Computed values

Crystal, Symmetry, Case, Theory, Remark, Result, experiment
ZrPtS2Se2, C2/m, -, DFT (LDA), -, enthalpy of formation -0.95 eV/atom, -
YCu4Zn2, I4/mmm, -, SevenNet-0 (machine-learned potential), -, enthalpy of formation -0.21 eV/atom, -
chalcopyrite MgSiN2, I-42d, +1.5% uniaxial strain along [110], DFT (PBEsol), -, lowest Γ-point phonon frequency excluding acoustic modes (imaginary reported as negative) 282.3 cm^-1; mean phonon thermal conductivity κ_ph at a temperature of 300 K 54.12 W/(m·K); lattice contribution to the thermal conductivity normal to the c axis at room temperature 56.85 W/(m·K); lattice thermal conductivity parallel to c (300 K) 48.65 W/(m·K); direction-averaged lattice contribution to the thermal conductivity at room temperature with every element isotopically pure 57.11 W/(m·K), "unstrained MgSiN2 (Pna21): thermal conductivity = 23 W/(m K) (ceramic, 300 K), thermal conductivity = 21.9 W/(m K) (ceramic)"
PtS, P42/mmc, +0.75% shear strain between [110] and [001], DFT (r2SCAN), -, mean distance to the closest neighbouring atom 2.321 angstrom; d_min(Pt–first shell) 2.321 angstrom; maximum first-shell Pt–neighbour separation r_max 2.323 angstrom, -
Fe3GaSi2, "P6/mmm, no. 191", -, PBEsol+SOC, -, total magnetic moment per atom 0.00 μ_B/atom, -
MgSb4O8, "P-1, no. 2", at the lattice parameters of MgBi4O8, hybrid DFT (HSE06), without LO-TO splitting, maximum zone-center phonon frequency (no LO-TO splitting) 644 cm^-1, -
CuCdAlS3, "Cm, no. 8", -, DFT (PBEsol), -, effective mass of electrons 0.16 m0, -
NaCdI3, "C2/m, no. 12", at the lattice parameters of AgCdI3, N12-SX, -, computed energy band gap 3.00 eV, -
Cd4S3O, "P-43m, no. 215", -, PET-OMat-S (machine-learned potential), -, Hill shear modulus 17.10 GPa; VRH Young's modulus 46.85 GPa; highest Gamma-point phonon wavenumber of the calculated cell 343.1 cm^-1; ΔH_mix relative to CdS (F-43m) and CdO (F-43m) 41.02 meV per atom; Voigt-Reuss-Hill Poisson ratio ν_VRH 0.369; v_L (polycrystal) 4.088 km s⁻¹, -
Na4AgI5, "Immm, no. 71", -, hybrid DFT (HSE06), -, enthalpy of formation -1.25 eV/atom, -
BeZn2CdS4, "P-42m, no. 111", -, DFT (r2SCAN), -, hole conductivity effective mass (directional harmonic mean) 0.461 m0, -
Pt5GaP, "P4/mmm, no. 123", -3% [110] uniaxial strain, DFT (r2SCAN), -, avg. transverse strain ε_T 0.874 %, -
H6S2IBr, "R3m, no. 160", -, r2SCAN+D3(BJ), doubtful: it relaxed to a cell whose proportions differ from the given one's by over 8%, effective mass of electrons 0.70 m0, -
Ti3Zn2Ga, P-3m1, -, LDA (VWN), -, density of states within about 0.2 eV of the Fermi energy 0.959 states/eV per atom, -
Ti2VMoC4, "P2/m, no. 10", -, DFT (r2SCAN), -, density of states within about 0.2 eV of the Fermi energy 0.383 states/eV per atom, -
Zn2ScNO2, Cmc21, -, DFT (r2SCAN), -, effective mass of electrons 0.52 m0, -